Computed values

(1 1 0) rock-salt CdSe surface, d_slab = 9.9 Å
functional: DFT (LDA)
surface formation energy: 0.71 J m⁻²

(11-20) w-BN surface in #186, d_slab = 12.8 Å
functional: SCAN
remark: doubtful: it includes the strain energy of another functional's geometry
surface formation energy: 2.41 J m⁻²

In2ScAlN4 in Cm, (010) surface, 8.6 Å film
functional: DFT-r2SCAN
remark: doubtful: it includes the strain energy of another functional's geometry
surface formation energy: 1.52 J m⁻²

MgSiN2 in P3m1, (11-20) surface, 9.3 Å film
functional: PBEsol+D3
remark: doubtful: it includes the strain energy of another functional's geometry
surface formation energy: 1.25 J m⁻²

(1 1 0) NaFeF3 surface in #63, d_slab = 6.0 Å
functional: DFT-PBE
surface formation energy: 0.32 J m⁻²

(0 0 1) Ta4InTe4Se4 surface in #216, d_slab = 11.2 Å
functional: DFT-r2SCAN
surface formation energy: 0.21 J m⁻²

(0 0 1) fcc Ag surface, d_slab = 10.1 Å
functional: DFT (LDA)
remark: doubtful: it includes the strain energy of another functional's geometry
surface formation energy: 1.29 J m⁻²
measured: Ag (Fm-3m): mean surface energy = 1.14 J/m² (crystal-vapour)

theta-Al2O3 in C2/m, (110) surface, 8.6 Å film
functional: SevenNet-0 (machine-learned potential)
surface formation energy: 1.73 J m⁻²
measured: Al2O3 (phase not stated): mean surface energy = 0.905 J/m² (face)

(1 1 0) rock-salt PbS surface, d_slab = 8.5 Å
functional: rSCAN
remark: doubtful: it includes the strain energy of another functional's geometry
surface formation energy: 0.31 J m⁻²

(1 1 0) B2 NiAl surface in #221, d_slab = 12.1 Å
functional: DFT-PBEsol
surface formation energy: 1.80 J m⁻²

(0 0 1) ordered W0.5Mo0.5 surface in #74, d_slab = 8.9 Å
functional: MACE-MPA-0 (machine-learned potential)
surface formation energy: 3.04 J m⁻²

(0 1 0) W3Ge2Si4 surface in #42, d_slab = 13.8 Å
functional: DFT (LDA)
remark: doubtful: it includes the strain energy of another functional's geometry
surface formation energy: 2.27 J m⁻²

(0001) hcp Rh surface, d_slab = 4.4 Å
functional: PET-MAD-S 1.6 (machine-learned potential)
surface formation energy: 2.40 J m⁻²

rutile MoO2 in P42/mnm, (100) surface, 4.7 Å film
functional: DFT-PBE
remark: doubtful: the cells may be in different spin or electronic states, so their differences needn't come from the stated change
surface formation energy: 1.16 J m⁻²

(1 1 0) anatase IrO2 surface, d_slab = 8.2 Å
functional: DFT (LDA)
remark: doubtful: it includes the strain energy of another functional's geometry
surface formation energy: 1.95 J m⁻²

(0001) rhombohedral CdSnO3 surface, d_slab = 5.0 Å
functional: DFT-PBEsol
surface formation energy: 0.58 J m⁻²

(0 1 0) Li2Ga surface in #63, d_slab = 18.7 Å
functional: SCAN
remark: doubtful: it includes the strain energy of another functional's geometry
surface formation energy: 1.29 J m⁻²

(10-10) ZrN surface in #194, d_slab = 5.5 Å
functional: DFT-PBEsol
remark: doubtful: it includes the strain energy of another functional's geometry
surface formation energy: 1.65 J m⁻²

(11-20) Cd3SSeTe surface in #156, d_slab = 6.6 Å
functional: PBE+D3(BJ)
remark: doubtful: it includes the strain energy of another functional's geometry
surface formation energy: 0.49 J m⁻²

(10-10) ordered W0.5Mo0.5C surface in #164, d_slab = 10.1 Å
functional: DFT-PBE
surface formation energy: 2.29 J m⁻²

(1 1 0) MnFeNi2 surface in #47, d_slab = 4.2 Å
functional: DFT-PBE
surface formation energy: 1.81 J m⁻²

(1 1 0) ThGe2 surface in #141, d_slab = 7.1 Å
functional: DFT-PBEsol
surface formation energy: 1.01 J m⁻²

Pt3Se4Te2 in C2/m, (010) surface, 5.8 Å film
functional: DFT-PBE
surface formation energy: 0.73 J m⁻²

(1 1 0) half-Heusler YNiBi surface in #216, d_slab = 11.3 Å
functional: MACE-MPA-0+D3(BJ) (machine-learned potential)
surface formation energy: 1.44 J m⁻²

(11-20) 1H-CaAlSi surface, d_slab = 12.6 Å
functional: DFT-r2SCAN
remark: doubtful: it includes the strain energy of another functional's geometry
surface formation energy: 1.09 J m⁻²

(1 1 0) CuAu-type NaBi surface, d_slab = 4.8 Å
functional: DFT-r2SCAN
remark: doubtful
surface formation energy: 0.25 J m⁻²

(1 0 0) LaCu2Si2 surface in #139, d_slab = 6.2 Å
functional: DFT-PBEsol
surface formation energy: 1.65 J m⁻²

(1 1 1) AuCu3-type ScIn3 surface, d_slab = 5.1 Å
functional: DFT-PBEsol
surface formation energy: 0.85 J m⁻²

(0001) In3Sr surface in #194, d_slab = 7.5 Å
functional: PET-OMAD-S (machine-learned potential)
surface formation energy: 0.54 J m⁻²

Mg3Zn2CdO6 in P31m, (10-10) surface, 14.9 Å film
functional: DFT-r2SCAN
surface formation energy: 1.29 J m⁻²

(0 1 0) ordered In0.25Ga0.5Al0.25P surface in #8, d_slab = 4.0 Å
functional: DFT-PBE
surface formation energy: 0.55 J m⁻²

(0 0 1) rock-salt NbC surface, d_slab = 6.7 Å
functional: DFT-PBEsol
surface formation energy: 1.71 J m⁻²
measured: NbC (Fm-3m): mean surface energy = 2.35 J/m²